Computed values

Calculations on In segregant at the Ti-terminated Ru(0001)/TiN(111) coincidence interface (substitutional at the Ru site under greatest compression, 1.01 nm² per solute, 16:13 supercell matching, rotation 13.9°, in-plane strain in TiN of 0.3% and 0.3%) with r2SCAN (remark: not checked against measurements; an idealized interface, with no sites tried inside the TiN) yield a dopant or impurity segregation energy, bulk Ru substitutional site as zero (negative if trapped) of -0.11 eV.
Calculations on a Si dangling bond (backed by three Si) with added H near the interface of HfO2/SiO2 on Si(001) (depth 0.7 Å in the Si, lower (001) face against SiO<sub>2</sub>, interface 4) with r2SCAN (remark: one site in one model; this method missed its lab check) yield a silicon-hydrogen bond length, charge state 0 of 1.477 Å, a harmonic-approximation Si-H stretch wavenumber ν̃ at q = 0 of 2273 cm⁻¹, an anharmonic silicon-hydrogen stretching wavenumber, charge 0 of 2214 cm⁻¹, a harmonic ω(Si-D) at charge state 0 of 1635 cm⁻¹ and an anharmonic Si-deuterium stretching vibrational frequency in the 0 charge state of 1605 cm⁻¹.
With r2SCAN, we obtain for Cl trapped at a vacancy of Si in Ti5Si3 in P63/mcm (Cl next to 9 Ti and 2 Si) (remark: rough, from a coarse k-mesh) a relaxation volume ΔV<sub>rel</sub> of -1.7 Å³.
Calculations on the (Ge<sub>Al</sub>–Zr<sub>Al</sub>) defect complex in α-Al<sub>2</sub>O<sub>3</sub> in R-3c, rhombohedral (charge +1, spin 1/2, about C3 symmetry, nucleus: Zr with 6 O at 2.04 to 2.08 Å, part of the defect, 2.74 Å from the atom with the most spin) with PBEsol on HSE06 geometries (remark: this charge is never the stable one; the isotropic part lacks core polarization) yield a ⁹¹Zr anisotropic hyperfine coupling constant b (A∥ = a + 2b) of -2.14 MHz.
With r2SCAN+rVV10 on r2SCAN geometries, we obtain for molybdenum interstitial in amorphous Al<sub>3</sub>O<sub>3</sub>N (charge q = +1, E<sub>F</sub> − E<sub>VBM</sub> = E<sub>g</sub>/2, mean of the per-cell minimum-energy sites) (remark: not checked against measurements; a learned potential made the glass) a solution energy with respect to elemental bulk Mo of 3.25 eV and a dissolution energy with respect to a free Mo atom of -2.74 eV.
With HSE06, we obtain for the (W<sub>Hf</sub>–H<sub>i</sub>) defect complex in monoclinic HfO<sub>2</sub> in P2<sub>1</sub>/c, monoclinic (charge -1, spin 1, about C1 symmetry, nucleus: O with 2 Hf at 2.02 to 2.10 Å, 1 W at 2.04 Å and 1 H at 2.13 Å, 2.04 Å from the atom with the most spin) a ¹⁷O isotropic hyperfine coupling constant of 2.38 MHz, an anisotropic ¹⁷O hyperfine coupling constant b (A∥ = a + 2b) of -2.46 MHz, a nuclear quadrupole coupling constant of ¹⁷O of -3.02 MHz, a η of 0.61, an integrated spin magnetization in the atom's Voronoi volume of 0.056 electrons and a PAW-sphere s spin population of the atom of -0.001 electrons.
With r2SCAN, we obtain for the Al vacancy at the Al core of the 30° Shockley partial in AlAs in F-43m (Burgers vector 1/6⟨112⟩, line along ⟨110⟩, glide plane (111), core structure: glide set, with its core atoms paired along the line, one defect per 16.1 Å of line) (remark: this method missed its lab check in Si; the core shifts or is rebuilt, so it depends on the defects' spacing) a dislocation binding energy of the defect with charge 0, positive if attractive of 2.76 eV.
With ωB97M-V//r2SCAN+rVV10, we obtain for the reaction Zr* + 4 F* + 3 Ga(NMe2)3(g) → ZrF(NMe2)3(g) + 3 GaF(NMe2)2(g) at the added Zr atom (originally bonded to 6 F) on β-ZrF<sub>4</sub>(100) + 1 ZrF<sub>4</sub> unit (1.54 nm² surface cell) (remark: r2SCAN+rVV10 missed its lab check on which materials etch) an overall reaction energy per removed atom of 3.53 eV.
Calculations on the SiH<sub>2</sub>Cl<sub>2</sub>* → SiH<sub>2</sub>Cl* + Cl* step on NbSi<sub>2</sub>(10-12) with Si termination and 9.1 Cl per nm² preadsorbed (surface cell area 1.53 nm²) with harmonic transition-state theory on optB88-vdW//rev-vdW-DF2 (remark: the same calculation in rev-vdW-DF2 missed its lab check on clean surfaces' barriers; the layer has a lower arrangement that the search missed; the surface itself rearranges; counts from the reactant's rearranged layer; the top may be too high, as its layer is in a higher form than the reactant's; the search may have missed a lower arrangement of the layer; may include a further rebuilding of the surface; any barrier to entering the layer is left out; only an estimate, as no saddle converged) yield a log10(reaction probability per collision from the gas) at 300 °C, site blocking by the layer ignored of -18.2.
Calculations on N on P's site next to a vacancy of P in zinc-blende GaP in F-43m (charge +1, C1 symmetry, local vibrational mode: the highest of 3, mainly a stretch of Ga-N) with r2SCAN yield a change in harmonic vibrational frequency on ¹⁵N labelling of the ¹⁴N atom of the defect of -16.8 cm⁻¹.
With LAK with a full core hole on r2SCAN geometries, we obtain for an O atom (neighbours In at 2.14 Å (which has 6 O), In at 2.16 Å (6 O), In at 2.17 Å (5 O), In at 2.21 Å (5 O); 3.04 Å from the defect) at an O vacancy (charge 0; the missing O was bonded to 3 In; nearest metals In at 2.3 Å, In at 2.3 Å, In at 2.4 Å, In at 2.8 Å and In at 3.2 Å) in a-In-Zn-O (cation ratio In:Zn = 5:1) (1 eV smearing, energy calibration from the experimental ZnO peak position) (remark: not checked against measurements; a learned potential made the glass) an O K-edge σ<sub>abs</sub> at peak 1 of 3 of 1.10 Mb, an O K-edge XAS intensity at the top of peak 2 of 3 (as a cross section) of 0.64 Mb and an O K-edge XAS peak height (absolute cross section, 3rd of 3 peaks) of 0.57 Mb.
Calculations on the reaction Hf-O + H2S → Hf-SH + H-O of one molecule with one Hf-O bond in a-HfSiO<sub>4</sub> (one bond chosen as representative, 2.02 Å long, coordination 6 O at the attacked Hf and 3 Hf at the leaving O, angles to the bond at that O 113° and 147°) with r2SCAN on r2SCAN+rVV10 geometries (remark: barely checked against measurements; a learned potential made the glass; other bonds change too; probably about 0.2 eV too low, to judge by coupled cluster on molecules; the search is unsure in glasses with a metal; the attacked bond doesn't fully break; includes a lasting rearrangement of the glass) yield a TS energy (relative to the isolated molecule and bare glass) of 1.85 eV.
Calculations on an O atom (bonded to 1 In, 1 Ga and 2 Zn; 2.64 Å from the defect) at an O vacancy (charge +2; the missing O was bonded to 1 In, 2 Ga and 1 Zn; nearest metals In at 2.0 Å, Ga at 2.3 Å, Zn at 2.4 Å, Ga at 2.4 Å and In at 2.7 Å) in amorphous phase of In-Ga-Zn-O with 1:3:2 cation stoichiometry with r2SCAN (remark: such values missed their lab check; a learned potential made the glass; includes a lasting rearrangement of the glass) yield a ¹⁷O quadrupolar coupling constant C_Q of 2.71 MHz and a quadrupole asymmetry parameter η of 0.49.
With r2SCAN with HSE06 band edges, we obtain for Ga<sub>La</sub> in rhombohedral LaAlO<sub>3</sub> (using elemental reference phases for the atomic chemical potentials) (remark: not checked against measurements) an E<sub>form</sub> (E<sub>F</sub> at midgap) of 7.06 eV and a stable charge state q at midgap E<sub>F</sub> of 0.00 e.
With LDA, we obtain for 2L Ga<sub>2</sub>Te<sub>3</sub> (α-In<sub>2</sub>Se<sub>3</sub> type, fourfold sides inward, AcBbA BcCaB) (stacking listed bottom to top, anions in uppercase) (remark: not checked against measurements; rough, as the gap is nearly or fully closed; a layer's own planes slip at some shifts, so it may keep its form only by symmetry) a vacuum-aligned VBM (upper-side vacuum) of -5.226 eV and a CBM vs. vacuum (top surface) of -5.228 eV.
With harmonic transition-state theory on rev-vdW-DF2, we obtain for the decomposition of SiF<sub>2</sub>CH<sub>3</sub>* into SiFCH<sub>3</sub>* and F* over Si/Ti-terminated TiSi<sub>2</sub>(131) in the C54 phase (lattice constants ordered a < b < c) (remark: this method missed its lab check on barriers; a reactant or product has no intact minimum; further bonds break past the saddle) a log10(k<sub>f</sub>/s⁻¹) at 200 °C of 12.5, a log10(k<sub>f</sub>/s⁻¹) at 300 °C of 12.5 and a log10(k<sub>f</sub>/s⁻¹) at 400 °C of 12.5.